Formula	System	Functional	Remark	Result
the gas-phase dissociative electron attachment e⁻ + MoEtCl3 → MoEtCl2 + Cl⁻	-	CCSD(T)//ωB97X-D3(BJ)	not checked against measurements	thermochemical threshold at 0 K 0.21 eV
wurtzite-phase Al0.67Sc0.33N(0001) layer between two platinum (111) contacts held at the same potential	12 cation layers thick, ordered alloy with minority cations in zigzag chains, fcc Pt strained to match the film, abrupt interfaces, single domain	LDA on r2SCAN+rVV10 geometries	the same calculation in r2SCAN+rVV10 missed its lab check; includes any change in the interface's bonding	electron barrier with polarization pointing away from the electrode minus that with it pointing toward the electrode -0.29 eV